According to PBE, a neutral zirconium vacancy (site 1 of 2) in Zr2GeSiO8 [I-4, #82] (24-atom cell) has a mean outward displacement of first-shell atoms from the defect site of 0.206 Å and a largest atomic shift in the host crystal of 0.473 Å.

According to PBE+D3(BJ), a neutral Pt vacancy (next to 2 S and 4 Se) in TiPt3SSe7 [Pm] (24-atom cell) has a mean outward displacement of first-shell atoms from the defect site of -0.062 Å and a largest atomic shift in the host crystal of 0.544 Å.

At the PBEsol level, a neutral N vacancy (site 8 of 8) in Sn3GeSi2N8 [Pm] (28-atom cell) shows a mean outward displacement of first-shell atoms from the defect site of -0.158 Å and a largest atomic shift in the host crystal of 0.267 Å.

At the r²SCAN level, a neutral tellurium-on-cadmium antisite defect in CdSn2Te3 [P-3m1, #164] (24-atom cell) shows a mean outward displacement of first-shell atoms from the defect site of 0.121 Å and a largest atomic shift in the host crystal of 0.123 Å.

According to r2SCAN+D3(BJ), a neutral Se vacancy (next to 2 Mo and 1 Nb) in Nb2WMoSe8 [Pmm2] (24-atom cell) has a mean outward displacement of first-shell atoms from the defect site of -0.139 Å and a largest atomic shift in the host crystal of 0.203 Å.

At the PBEsol level, a neutral silicon vacancy (site 3 of 6) in ordered Ge0.4Si0.6 [Cm, #8] (30-atom cell) shows a mean outward displacement of first-shell atoms from the defect site of -0.361 Å and a largest atomic shift in the host crystal of 0.701 Å.

According to PBE, a neutral scandium vacancy in ordered Sc0.5In0.5N [R-3m, #166] (28-atom cell) has a mean outward displacement of first-shell atoms from the defect site of 0.182 Å and a largest atomic shift in the host crystal of 0.183 Å.

At the PBEsol level, a neutral germanium vacancy in MoGeSi [I4mm, #107] (27-atom cell) shows a mean outward displacement of first-shell atoms from the defect site of -0.022 Å and a largest atomic shift in the host crystal of 0.185 Å.

At the PBE level, a neutral cobalt-on-iron antisite defect (site 3 of 4) in Fe7Co6Ni [P2/m, #10] (28-atom cell) shows a mean outward displacement of first-shell atoms from the defect site of 0.032 Å and a largest atomic shift in the host crystal of 0.130 Å.

At the PBEsol level, a neutral N-on-C antisite in TiHfCN [R-3m] (32-atom cell) shows a mean outward displacement of first-shell atoms from the defect site of 0.007 Å and a largest atomic shift in the host crystal of 0.021 Å.

According to PBEsol, a neutral carbon vacancy (site 2 of 3) in Hf2Zr2C3 [R3m, #160] (28-atom cell) has a mean outward displacement of first-shell atoms from the defect site of 0.062 Å and a largest atomic shift in the host crystal of 0.082 Å.

According to r2SCAN+D3(BJ), a neutral tellurium vacancy in ordered GaTe0.5Se0.5 [P-6m2, #187] (32-atom cell) has a mean outward displacement of first-shell atoms from the defect site of -0.260 Å and a largest atomic shift in the host crystal of 0.276 Å.

At the PBE level, a neutral nitrogen vacancy (next to 2 Al and 2 Sc) in ordered Sc0.25Al0.75N [Pmm2, #25] (32-atom cell) shows a mean outward displacement of first-shell atoms from the defect site of -0.038 Å and a largest atomic shift in the host crystal of 0.131 Å.

At the r²SCAN level, a neutral nitrogen vacancy (next to 3 Al, 2 Sc and 1 Y) in YScAlN3 [P1, #1] (24-atom cell) shows a mean outward displacement of first-shell atoms from the defect site of 0.081 Å and a largest atomic shift in the host crystal of 0.160 Å.

At the PBE level, a neutral antimony vacancy (site 2 of 3) in In3GaPSb3 [Pmm2, #25] (32-atom cell) shows a mean outward displacement of first-shell atoms from the defect site of -0.188 Å and a largest atomic shift in the host crystal of 0.716 Å.

At the PBEsol level, a neutral silicon vacancy in ordered Sn0.5Si0.5O2 [Cmmm, #65] (under +1.5% of biaxial strain in the (010) plane ({110} on the underlying tetragonal axes), 24-atom cell) shows a mean outward displacement of first-shell atoms from the defect site of 0.252 Å and a largest atomic shift in the host crystal of 0.409 Å.

According to PBEsol, a neutral Zn vacancy in MgCd2ZnO4 [P3m1] (32-atom cell) has a mean outward displacement of first-shell atoms from the defect site of 0.205 Å and a largest atomic shift in the host crystal of 0.246 Å.

At the PBE level, a neutral Te vacancy in KNaTe [Pnma] (24-atom cell) shows a mean outward displacement of first-shell atoms from the defect site of -0.011 Å and a largest atomic shift in the host crystal of 0.137 Å.

At the PBE+D3(BJ) level, a neutral sulfur vacancy (site 1 of 4) in W3S4Se2 [P3m1, #156] (36-atom cell) shows a mean outward displacement of first-shell atoms from the defect site of -0.059 Å and a largest atomic shift in the host crystal of 0.062 Å.

At the LDA level, a neutral La vacancy in La2O3 [C2/m] (under -2.4% of biaxial strain in the (10-10) plane, 30-atom cell) shows a mean outward displacement of first-shell atoms from the defect site of 0.291 Å and a largest atomic shift in the host crystal of 0.874 Å.

According to PBE, a neutral Si vacancy (site 3 of 7) in Ta2W2GeSi7 [Imm2] (24-atom cell) has a mean outward displacement of first-shell atoms from the defect site of -0.011 Å and a largest atomic shift in the host crystal of 0.159 Å.

At the PBEsol level, a neutral Pd-on-Pt antisite in L10 PtPd [P4/mmm] (under -0.5% of biaxial strain in the (001) plane, 32-atom cell) shows a mean outward displacement of first-shell atoms from the defect site of 0.002 Å and a largest atomic shift in the host crystal of 0.013 Å.

At the PBEsol level, a neutral tellurium vacancy (site 1 of 3) in ZnTe [P63mc, #186] (36-atom cell) shows a mean outward displacement of first-shell atoms from the defect site of -0.107 Å and a largest atomic shift in the host crystal of 1.170 Å.

At the PBEsol level, a neutral nitrogen-on-carbon antisite defect in Ti2CN [R-3m, #166] (28-atom cell) shows a mean outward displacement of first-shell atoms from the defect site of 0.006 Å and a largest atomic shift in the host crystal of 0.009 Å.

At the PBE level, a neutral antimony-on-aluminum antisite defect (next to 1 As and 3 Sb) in Al8P3As2Sb3 [P3m1, #156] (48-atom cell) shows a mean outward displacement of first-shell atoms from the defect site of 0.296 Å and a largest atomic shift in the host crystal of 0.854 Å.

At the PBE level, a neutral Ge-on-Sn antisite in SnGeSiN4 [Cm] (28-atom cell) shows a mean outward displacement of first-shell atoms from the defect site of -0.091 Å and a largest atomic shift in the host crystal of 0.113 Å.

According to PBEsol, a neutral Zn-on-Fe antisite (4-fold site) in Fe5ZnO8 [F-43m] (28-atom cell) has a mean outward displacement of first-shell atoms from the defect site of 0.100 Å and a largest atomic shift in the host crystal of 0.102 Å.

At the PBE level, a neutral ruthenium-on-nickel antisite defect in RuNiSi2 [Pmn21, #31] (32-atom cell) shows a mean outward displacement of first-shell atoms from the defect site of 0.019 Å and a largest atomic shift in the host crystal of 0.115 Å.

At the PBEsol level, a neutral Ga vacancy (4-fold site) in InGaO3 [Cm] (30-atom cell) shows a mean outward displacement of first-shell atoms from the defect site of 0.387 Å and a largest atomic shift in the host crystal of 0.720 Å.

At the PBE level, a neutral indium vacancy (site 2 of 2) in Sc4In3N7 [C2/m, #12] (42-atom cell) shows a mean outward displacement of first-shell atoms from the defect site of 0.171 Å and a largest atomic shift in the host crystal of 0.175 Å.

At the PBE+D3(BJ) level, a neutral platinum-on-selenium antisite defect in SnPt2Se6 [R-3, #148] (36-atom cell) shows a mean outward displacement of first-shell atoms from the defect site of -0.125 Å and a largest atomic shift in the host crystal of 0.256 Å.

At the PBEsol level, a neutral arsenic-on-cobalt antisite defect in CoAs2 [P-1, #2] (36-atom cell) shows a mean outward displacement of first-shell atoms from the defect site of 0.174 Å and a largest atomic shift in the host crystal of 0.285 Å.